Calculated properties

Formula & Space group & Functional & Result & experimental value \\
\hline
Sr2MgAg2 & P4/mbm & r2SCAN & calculated density 4.63 g cm⁻³; E$_{hull}$ (compound itself excluded from the hull) 30 meV atom⁻¹; cohesive energy 2.43 eV atom⁻¹; density of states at the Fermi level 0.63 per eV per atom & - \\
CaSn$_4$Te$_5$ & I4/m & r2SCAN & calculated density 5.86 g cm⁻³; cohesive energy 3.21 eV atom⁻¹ & - \\
InGa3Sb4 & P-43m & r2SCAN+rVV10 & calculated density 5.62 g cm⁻³; E$_{hull}$ (compound itself excluded from the hull) 14 meV atom⁻¹; cohesive energy 3.06 eV atom⁻¹ & - \\
ordered Hg$_{0.5}$Zn$_{0.5}$SnAs$_2$ & I$\bar{4}$ & r2SCAN+rVV10 & calculated density 6.30 g cm⁻³; E$_{hull}$ (compound itself excluded from the hull) 14 meV atom⁻¹; cohesive energy 2.84 eV atom⁻¹ & - \\
scandium disilicide & I4$_1$/amd & r2SCAN & calculated density 3.25 g cm⁻³; E$_{hull}$ (compound itself excluded from the hull) 193 meV atom⁻¹; cohesive energy 4.84 eV atom⁻¹; density of states at the Fermi level 0.33 per eV per atom & - \\
Zn$_2$SiS$_4$ & I$\bar{4}$ & r2SCAN+rVV10 & calculated density 3.47 g cm⁻³; E$_{hull}$ (compound itself excluded from the hull) 15 meV atom⁻¹; cohesive energy 3.78 eV atom⁻¹ & - \\
Bi$_2$FeAlO$_6$ & Pc & r2SCAN & calculated density 7.84 g cm⁻³; cohesive energy 4.84 eV atom⁻¹ & - \\
Sr$_3$In$_3$Ga$_2$ & Cmcm & r2SCAN & calculated density 5.37 g cm⁻³; E$_{hull}$ (compound itself excluded from the hull) 27 meV atom⁻¹; cohesive energy 2.85 eV atom⁻¹; density of states at the Fermi level 0.25 per eV per atom & - \\
CdAlSbTe & R3m & r2SCAN+rVV10 & calculated density 5.11 g cm⁻³; E$_{hull}$ (compound itself excluded from the hull) 15 meV atom⁻¹; cohesive energy 2.96 eV atom⁻¹ & - \\
ScZr$_2$Bi & Cmcm & r2SCAN+rVV10 & calculated density 7.52 g cm⁻³; E$_{hull}$ (compound itself excluded from the hull) -22 meV atom⁻¹; cohesive energy 5.15 eV atom⁻¹; density of states at the Fermi level 0.90 per eV per atom & - \\
Sr2PdGe & Amm2 & r2SCAN & calculated density 5.07 g cm⁻³; E$_{hull}$ (compound itself excluded from the hull) 50 meV atom⁻¹; cohesive energy 3.56 eV atom⁻¹; density of states at the Fermi level 0.51 per eV per atom & - \\
Hg2TeS & P3m1 & r2SCAN+rVV10 & calculated density 7.74 g cm⁻³; E$_{hull}$ (compound itself excluded from the hull) 70 meV atom⁻¹; cohesive energy 1.90 eV atom⁻¹; density of states at the Fermi level 0.05 per eV per atom & - \\
zinc-blende cobalt monoxide & - & r2SCAN & calculated density 5.46 g cm⁻³; E$_{hull}$ (compound itself excluded from the hull) 75 meV atom⁻¹; cohesive energy 4.90 eV atom⁻¹ & CoO (Fm-3m): cohesive energy = 911.8 kJ/mol, or 4.725 eV per atom (298 K); CoO (cubic, Fm-3m): density = 6.45 g/cm³ (298 K) \\
phosphoryl nitride & I2$_1$2$_1$2$_1$ & r2SCAN & calculated density 2.73 g cm⁻³; E$_{hull}$ (compound itself excluded from the hull) -57 meV atom⁻¹; cohesive energy 4.94 eV atom⁻¹ & - \\
Pt7Ge & Fm-3m & r2SCAN & calculated density 19.55 g cm⁻³; E$_{hull}$ (compound itself excluded from the hull) 37 meV atom⁻¹; cohesive energy 5.58 eV atom⁻¹; density of states at the Fermi level 1.12 per eV per atom & - \\
Ag$_2$HgGeSeS$_3$ & Cm & r2SCAN & calculated density 5.77 g cm⁻³; E$_{hull}$ (compound itself excluded from the hull) 12 meV atom⁻¹; cohesive energy 2.95 eV atom⁻¹ & - \\
Ca$_3$InO & Pm$\bar{3}$m & r2SCAN & calculated density 3.63 g cm⁻³; E$_{hull}$ (compound itself excluded from the hull) -2 meV atom⁻¹; cohesive energy 3.87 eV atom⁻¹; density of states at the Fermi level 0.62 per eV per atom & - \\
Ca$_2$CdN$_2$ & I4/mmm & r2SCAN & calculated density 4.28 g cm⁻³; E$_{hull}$ (compound itself excluded from the hull) 4 meV atom⁻¹; cohesive energy 3.65 eV atom⁻¹ & - \\
Th$_7$Te$_{12}$ & P$\bar{6}$ & r2SCAN+rVV10 & calculated density 8.86 g cm⁻³; E$_{hull}$ (compound itself excluded from the hull) -44 meV atom⁻¹; cohesive energy 5.38 eV atom⁻¹; density of states at the Fermi level 0.28 per eV per atom & - \\
Nb$_4$InC$_2$As & P$\bar{6}$m2 & r2SCAN & calculated density 8.02 g cm⁻³; E$_{hull}$ (compound itself excluded from the hull) 12 meV atom⁻¹; cohesive energy 6.40 eV atom⁻¹; density of states at the Fermi level 0.42 per eV per atom & - \\
Lu$_2$ZrO$_5$ & Pnma & r2SCAN & calculated density 8.24 g cm⁻³; E$_{hull}$ (compound itself excluded from the hull) 104 meV atom⁻¹; cohesive energy 7.30 eV atom⁻¹ & - \\
V$_5$B$_6$ & Cmmm & r2SCAN & calculated density 5.59 g cm⁻³; E$_{hull}$ (compound itself excluded from the hull) 4 meV atom⁻¹; cohesive energy 6.39 eV atom⁻¹; density of states at the Fermi level 0.34 per eV per atom & - \\
Ag$_6$In & C2/m & r2SCAN & calculated density 10.09 g cm⁻³; E$_{hull}$ (compound itself excluded from the hull) 2 meV atom⁻¹; cohesive energy 2.83 eV atom⁻¹; density of states at the Fermi level 0.25 per eV per atom & - \\
ordered Sb$_2$Te$_{2.5}$Se$_{0.5}$ & Cm & r2SCAN+rVV10 & calculated density 6.27 g cm⁻³; E$_{hull}$ (compound itself excluded from the hull) 13 meV atom⁻¹; cohesive energy 2.79 eV atom⁻¹ & - \\